| compound | symmetry | case | method | remark | result |
|---|---|---|---|---|---|
| NiAl | Pm$\bar{3}$m, No. 221 | step edge parallel to [1$\bar{1}$0] between (110) terraces, 1 ML step without reconstruction, from vicinal (2 2 $\bar{1}$) (w$_{terrace}$ = 5.7 Å), 2nd most stable step-edge termination at mid-range μ in PBEsol, CN_min = 7 (Ni), ΔN_Al = −0.5 per period referenced to bulk and terraces, at the 9-coordinate Al site, neighbour cutoff 2.98 Å | PBEsol | - | outward relaxation perpendicular to the vicinal surface relative to the bulk-terminated position 0.04 Å; mean signed deviation of bond lengths from their bulk values -0.1 % |
| diamond cubic Si | Fd$\bar{3}$m, No. 227 | Fe$_\text{Si}$, charge -1, spin 5/2, about Td symmetry, nucleus: Si with 4 Si at 2.34 to 2.36 Å, 3.86 Å from the atom with the most spin, mean of 12 alike | DD-PBE0 on HSE06 geometries | the isotropic part lacks core polarization | Si-29 contact hyperfine constant -4.21 MHz; anisotropic ²⁹Si hyperfine constant b (A∥ = a + 2b) -0.75 MHz |